PBEsol run on W3SeO12 (space group R-3) finished: volume = 12.0 Å³ per atom
SOGGA run on monoclinic La2Pd2Au3(001) (space group C2/m), 6.7-Å-thick slab (remark: doubtful) finished: density of states within about 0.2 eV of the Fermi level = 0.815 states/eV per atom
HISS+SOC run on monoclinic Ba2Bi2S5(100) (space group C2/m), 11.8-Å-thick slab finished: theoretical band gap = 1.21 eV
DD-PBE0 run on monoclinic SrCa2PbTe4 (space group P2/m) finished: theoretical widest gap near the Fermi level = 2.771 eV, theoretical gap between filled and empty levels = 2.771 eV
BEEF-vdW run on YAlGeO5 (space group Pbam), Si substituting for Ge, 1 in 4 (remark: doubtful: it includes the strain energy of another functional's geometry) finished: substitution energy = -2.92 eV
r²SCAN+rVV10 run on monoclinic Ga2NP(010) (space group Cm), 5.3-Å-thick slab finished: electron affinity = 4.22 eV
r2SCAN run on Pd4Au3In2 (space group C2/m), (001) surface, 8.3 Å film finished: work function = 4.83 eV
LDA run on In4AlAs3Sb2 (space group Cm), (010) surface, 6.5 Å film (remark: doubtful: it includes the strain energy of another functional's geometry) finished: surface energy = 0.67 J/m²
r2SCAN run on YV6Sn6 (space group P6/mmm), In substituting for Sn (6-fold site), 5.56% In finished: density of states within about 0.4 eV of the Fermi level = 0.584 states/eV per atom
MACE-MPA-0 (machine-learned potential) run on tetragonal Sc4ZrAg5 (space group P4/mmm) finished: volume = 20.5 Å³ per atom
PBEsol run on tetragonal ZrNbGa (space group I4/mmm) finished: bulk modulus = 144 GPa
MS1 run on trigonal Y9In3O2 (space group P-3m1), Pb_In center (site 1 of 2), 1 of 6 replaced (remark: doubtful: it includes the strain energy of another functional's geometry) finished: substitution energy = 0.11 eV
optB88-vdW run on rhombohedral ZnGeN2 (space group R3m), neutral V_Ge center, 28-atom supercell, referenced to the pure elements (remark: doubtful: it includes the strain energy of another functional's geometry) finished: formation energy = 4.45 eV
HSE06 run on orthorhombic Sr2CaP4 (space group Fdd2) finished: volume = 24.9 Å³ per atom
MS-PBEl run on trigonal Zr3RuRh2 (space group P-3m1), Hf_Zr center (next to 5 Rh and 3 Ru), 1 of 18 replaced finished: density of states within about 0.4 eV of the Fermi level = 0.869 states/eV per atom
HSE06 run on La2Rh2Pd, film with its surfaces parallel to the (100) planes, around 9 Å in thickness, indices relative to the ordered structure's axes, outermost La exchanged for Lu finished: work function = 3.60 eV